Simulation summary

According to SG4, IrRhPt10 (space group I4/mmm) (under 4.5 GPa) has an electronic DOS in a window of about ±0.4 eV centered on the Fermi energy of 1.432 states/eV per atom. At the DFT (PBEsol) level, D022 NbAl3 (under biaxial strain of -0.8% in the (110) plane) (remark: without LO-TO splitting) shows a maximum zone-center phonon frequency (no LO-TO splitting) of 374 1/cm. According to Stillinger-Weber (force field), CdHg4Se4Te (space group I-4m2) has a V/N of 29.1 Å³ per atom. According to DFT (PBEsol), Na2CdBr4 (space group Cmmm) has a Θ_D (elastic) of 163.7 K. According to DFT-LDA, YClBr2 (space group C2/m) (+1.5% biaxial strain in the (001) plane) has a lowest optical phonon frequency at Γ (imaginary shown as negative) of 37.01 1/cm. At the DFT-LDA level, ordered SiSbTe0.5Se2.5 (space group P1) (under 2 GPa) shows a computed electronic band gap of 0.31 eV. At the r2SCAN meta-GGA level, ordered HfSn0.5Ge0.5O4 (space group Cmm2) shows a V/N of 11.6 Å³ per atom. According to HSE06 hybrid DFT, CsKOsO4 (space group I-4) (fixed CsRbOsO4 cell) has a lowest optical phonon frequency at Γ (imaginary shown as negative) of 48.12 1/cm. According to DFT (PBEsol), Y2Fe2Ga (space group Immm) (remark: without LO-TO splitting) has a maximum zone-center phonon frequency (no LO-TO splitting) of 224 1/cm. According to TASK, CsPN2 (space group Fd-3m) has a computed electronic band gap of 4.16 eV. According to DFT (PBEsol), BaHgPH (space group P4/nmm) has a computed electronic band gap of 0.00 eV. According to TM, ScV3B8 (space group P6/mmm) has a heat of formation of -0.86 eV atom⁻¹.